DFT results

## adsorbed CH<sub>2</sub> on Si-terminated TaSi<sub>2</sub>(10-12)
r²SCAN+rVV10//rev-vdW-DF2 results
remark: the same calculation in rev-vdW-DF2 missed its lab check; the surface itself rearranges
formation energy (against CH4(g) and H2(g)): 0.56 eV

## an interstitial O2 molecule in amorphous Ga-Zn oxide (Ga:Zn = 1:2), at a site beside a void where it rests at charge 0 as a triplet O2 molecule, with O bonded to no metal, and O bonded to no metal, Fermi level at the conduction band minimum, against O2 gas
HSE06 results
remark: a learned potential made the glass; not checked against measurements, and a related check on crystals missed; without dispersion; one site in one model
formation energy (charge 0): 0.32 eV

## F interstitial in amorphous InGaZnO<sub>4</sub> (cooling rate 270 K/ps), at a site where it rests at charge -1 as a fluoride ion, with F bonded to Zn at 2.04 Å, In at 2.15 Å, Fermi level at the conduction band minimum, against ½F2
HISS results
remark: a learned potential made the glass; not checked against measurements; one site in one model
formation energy (charge -1): -4.18 eV

## CH<sub>3</sub>N(C)CH<sub>2</sub>CH(ads) on CoAl(110) with Al/Co termination
optB88-vdW//rev-vdW-DF2 results
remark: the same calculation in rev-vdW-DF2 missed its lab check; the program warned about an electronic state
formation energy (against CH4(g), NH3(g) and H2(g)): 3.91 eV